r2SCAN predicts that RbLaMo2O8 [P4/nnc, tetragonal] has a hole effective mass in the ab plane of 2.9 m_0 and a hole effective mass along [001] of 2.5 m_0.
r2SCAN+U predicts that InTiF4 [C2/c, monoclinic] has a hole effective mass along [010] of 4.2 m_0, a hole effective mass at 3° from the c axis of 4.5 m_0 and a hole mass 3° off the bc-plane normal of 40 m_0.
r2SCAN+rVV10 gives Na2In3GaBr6 [C2/m, monoclinic] an E_f of -1.00 eV per atom.
r2SCAN gives Rh2Pt3Sn [Fddd, orthorhombic] a number of electrons in occupied 5p states per Sn atom of 2.6 and an occupied Sn 5p band centre relative to EF of -4.80 eV.
r2SCAN predicts that Sm2Si2O7 [P21/c] has an average Sm Bader charge of 2.29 e, an average Si Bader charge of 3.31 e and an average O Bader charge of -1.60 e.
r2SCAN predicts that NiAs-type FeSb [P63/mmc] has a density of states at the Fermi level of 0.51 per eV per atom.
r2SCAN+U gives Al2VF9 [P-3m1] a mean atomic volume of 12.6 Å³ per atom.
r2SCAN predicts that Y5Co2Ag2 [P-1] has an E_f of -0.14 eV per atom.
r2SCAN gives HfPd9Cu2 [P4/mmm, tetragonal] a bare Drude plasma energy of 3.82 eV, a localised surface plasmon Q factor (−ε1/ε2) for 633 nm light of 0.29, a fraction of incident sunlight absorbed by an opaque specimen of 35 %, a luminous transmittance T_lum for a 10 nm thin film of 23 %, a hyperbolic bandwidth of 0.00 eV and a mean interband ε″ (800–2500 nm) of 54.
r2SCAN+rVV10 shifted to the HSE06 gap gives C12H8N2O4Zn [Fdd2, orthorhombic] a long-wavelength limit of the optical refractive index n∞ of 1.73, an ε∞ of 2.99, a refractive index at 589 nm of 1.76, a birefringence in the long-wavelength limit of 0.185, a 589 nm birefringence of 0.200 and an Abbe number Vd of 30.
r2SCAN+rVV10 gives Cs2LaGaCl6 [Fm-3m, cubic] an avg. Bader vol. (Cs) of 43.3 Å3, an avg. Bader vol. (La) of 20.1 Å3, an avg. Bader vol. (Ga) of 20.7 Å3 and an avg. Bader vol. (Cl) of 36.7 Å3.
r2SCAN+rVV10 predicts that Cs3Rb2NpS6 [C2/m, monoclinic] has an energy above the convex hull of 123 meV/atom, an energy of cohesion of 3.60 eV per atom, a ρ of 4.10 g/cm³ and a formation energy with SOC of -1.345 eV per atom.